Calculated properties

Q: What does HSE06 hybrid DFT give for orthorhombic Ca(N3)2 (space group Fddd, #70)?
A: The theoretical Eg is 4.77 eV.

Task: estimate the HSE06 hybrid DFT result for monoclinic barium rhenium nitride (BaReN3) (space group C2/c, #15).
Answer: theoretical Eg 2.79 eV

Q: What does evGW0 give for BeSiAsP (space group Cc)?
A: The theoretical Eg is 2.03 eV.

Task: estimate the r2SCAN meta-GGA result for hexagonal magnesium nickel rhodium phosphide (MgNi3Rh3P4) (space group P-6m2, #187).
Answer: theoretical Eg 0.00 eV